DFT results

With HSE06, we obtain for CdPdAu$_6$ (space group No. 139) (at 2 GPa) a lowest zone-centre optic mode frequency (negative when imaginary) of 58.50 cm⁻¹. With r²SCAN, we obtain for Ta$_3$MoSi$_2$ (space group No. 65) a lowest zone-centre optic mode frequency (negative when imaginary) of 89.20 cm⁻¹. Calculations on In$_2$GaAsBi$_2$ (space group No. 119) (on the lattice of In2GaAsSb2) with HSE06 yield a lowest zone-centre optic mode frequency (negative when imaginary) of 26.55 cm⁻¹. With PBEsol, we obtain for tetragonal BaO2 (space group I4/mmm) (-1% uniaxial strain along [100]) a lowest zone-centre optic mode frequency (negative when imaginary) of 166.1 cm⁻¹. With PET-OMat-S (machine-learned potential), we obtain for NbRhZn (space group No. 107) a lowest zone-centre optic mode frequency (negative when imaginary) of 164.7 cm⁻¹. Calculations on Ba$_2$LaTaO$_6$ (space group No. 148) (-1% biaxial strain in the (0001) plane) with PBEsol yield a lowest zone-centre optic mode frequency (negative when imaginary) of -38.04 cm⁻¹, an average electronic part of the relative permittivity of 4.736, a mean long-wavelength refractive index of 2.176 and a n$_e$ − n$_o$ of -0.029. With PBEsol, we obtain for SbTe$_2$ (space group No. 12) (on the lattice of AsTe2) a lowest zone-centre optic mode frequency (negative when imaginary) of 22.21 cm⁻¹. With r²SCAN, we obtain for Hf3TaO (space group Pm-3m) (+1.5% uniaxial strain along [110]) a lowest zone-centre optic mode frequency (negative when imaginary) of 111.1 cm⁻¹. With r²SCAN, we obtain for GaSb (+3.6% shear strain between [001] and [110]) a lowest zone-centre optic mode frequency (negative when imaginary) of 218.3 cm⁻¹, a κ$_l$,avg (300 K) of 35.25 W/m-K and an isotropic average of the lattice thermal conductivity tensor at 300 K in the absence of isotopic disorder of 36.14 W/m-K. Experimentally, unstrained GaSb (F-43m) has a thermal conductivity of 32 W/(m K). With PBEsol, we obtain for Al$_2$B$_3$N$_5$ (space group No. 160) a lowest zone-centre optic mode frequency (negative when imaginary) of 136.3 cm⁻¹, a κ$_l$,avg (300 K) of 83.48 W/m-K, a lattice thermal conductivity perpendicular to the c axis at 300 K of 104.2 W/m-K and an isotropic average of the lattice thermal conductivity tensor at 300 K in the absence of isotopic disorder of 86.94 W/m-K. Calculations on CsZnP (space group P63/mmc) with PBEsol yield a lowest zone-centre optic mode frequency (negative when imaginary) of 41.34 cm⁻¹. Calculations on KNa$_2$BiBr$_6$ (space group No. 146) (+1.6% biaxial strain in the (0001) plane, other dimensions held) with r²SCAN yield a lowest zone-centre optic mode frequency (negative when imaginary) of 43.85 cm⁻¹. With r²SCAN, we obtain for CdO (space group Pm-3n) a lowest zone-centre optic mode frequency (negative when imaginary) of 47.37 cm⁻¹, a κ$_l$,avg (300 K) of 5.312 W/m-K and an isotropic average of the lattice thermal conductivity tensor at 300 K in the absence of isotopic disorder of 5.394 W/m-K. Calculations on rock-salt ZrN (space group Fm-3m) (-0.8% biaxial strain in the (111) plane) with AM05 yield a lowest zone-centre optic mode frequency (negative when imaginary) of 505.8 cm⁻¹. With MACE-MPA-0+D3(BJ) (machine-learned potential), we obtain for Hf$_3$S$_4$Se$_2$ (space group No. 156) a lowest zone-centre optic mode frequency (negative when imaginary) of 16.86 cm⁻¹. With PBEsol, we obtain for ZnTe (space group No. 181) (+1.5% uniaxial strain along [0001]) a lowest zone-centre optic mode frequency (negative when imaginary) of 43.20 cm⁻¹. With HSE06, we obtain for Sr$_3$Si$_5$ (space group No. 189) a lowest zone-centre optic mode frequency (negative when imaginary) of 109.8 cm⁻¹. With r2SCAN+rVV10, we obtain for HgSbP (space group P3m1) a lowest zone-centre optic mode frequency (negative when imaginary) of 16.52 cm⁻¹. With PBEsol, we obtain for Cd$_2$Mn$_3$SSe$_4$ (space group No. 160) (remark: not the ground state) a lowest zone-centre optic mode frequency (negative when imaginary) of 24.67 cm⁻¹. Calculations on Nb$_2$Al (space group No. 139) with HSE06 yield a lowest zone-centre optic mode frequency (negative when imaginary) of 154.2 cm⁻¹. Calculations on LiRh$_2$Ga (space group No. 225) with HSE06 yield a lowest zone-centre optic mode frequency (negative when imaginary) of 186.5 cm⁻¹. Calculations on NaSbSe$_2$ (space group No. 166) with MACE-MPA-0 (machine-learned potential) yield a lowest zone-centre optic mode frequency (negative when imaginary) of 62.91 cm⁻¹. Calculations on GaAs (space group No. 136) (+1.2% biaxial strain in the (001) plane) with GFN1-xTB (tight binding) yield a lowest zone-centre optic mode frequency (negative when imaginary) of 22.95 cm⁻¹. With HSE06, we obtain for TaNb$_2$Rh$_3$ (space group No. 123) a lowest zone-centre optic mode frequency (negative when imaginary) of 77.55 cm⁻¹. With r2SCAN+D3(BJ), we obtain for chalcopyrite AgAlS2 (space group I-42d) (at 1.5 GPa) a lowest zone-centre optic mode frequency (negative when imaginary) of 29.43 cm⁻¹, an average electronic part of the relative permittivity of 5.337, a mean long-wavelength refractive index of 2.310 and a n$_e$ − n$_o$ of -0.084. As measured, AgAlS2 (chalcopyrite, I-42d) at ambient pressure has a refractive index of 2.3. Calculations on beta1-Cu3Al (space group Fm-3m) with r²SCAN yield a lowest zone-centre optic mode frequency (negative when imaginary) of 164.2 cm⁻¹. With PBEsol, we obtain for HfTaGe (space group No. 46) a lowest zone-centre optic mode frequency (negative when imaginary) of 100.9 cm⁻¹, an EPC constant λ of 0.378 and an electronic mean free path ℓ at 300 K of 5.008 nm. With PBEsol, we obtain for Ba$_4$PbO$_5$ (space group No. 79) (+2% biaxial strain in the (001) plane) a lowest zone-centre optic mode frequency (negative when imaginary) of -85.82 cm⁻¹, an average electronic part of the relative permittivity of 4.979, a mean long-wavelength refractive index of 2.232 and a n$_e$ − n$_o$ of -0.029. With EAM (force field), we obtain for TaPd (space group P4/nmm) (+3% biaxial strain in the (001) plane) a lowest zone-centre optic mode frequency (negative when imaginary) of 113.2 cm⁻¹. With r²SCAN, we obtain for Y$_2$ZrP$_3$ (space group No. 139) (-0.5% biaxial strain in the (001) plane) a lowest zone-centre optic mode frequency (negative when imaginary) of 106.5 cm⁻¹. Calculations on Au$_3$Ag$_2$ (space group No. 12) (at 4 GPa) with PBEsol yield a lowest zone-centre optic mode frequency (negative when imaginary) of 69.20 cm⁻¹. Calculations on Co$_3$Al$_2$Ge (space group No. 65) with PET-OMat-S (machine-learned potential) yield a lowest zone-centre optic mode frequency (negative when imaginary) of 135.9 cm⁻¹.